| crystal | space group | case | method | remark | result |
|---|---|---|---|---|---|
| tetragonal SiS2 | No. 122 | palladium dopant on a silicon site, 1 in 8 | DFT (LDA) | - | theoretical largest gap near E_F 1.760 eV; theoretical energy gap between occupied and unoccupied states 0.053 eV |
| CrCo3 | No. 221 | (111) slab, 6.0 Å film | DFT (r2SCAN) | doubtful: the cells may be in different spin or electronic states, so their differences needn't come from the stated change | E_vac − E_F 5.1 eV |
| ordered BaAgAs0.5Sb0.5 | No. 187 | (11-20) slab, 4.7 Å film | DFT (PBEsol) | - | ionization potential (IP) 3.6 eV |
| Co4Pd2Ni | No. 160 | (11-20) slab, 6.4 Å film | DFT (r2SCAN) | - | DOS near E_F (about ±0.2 eV) 0.776 states/eV per atom; DOS spin polarization near E_F -61.67 %; highest spin magnetic moment among all atomic sites 2.198 μ_B |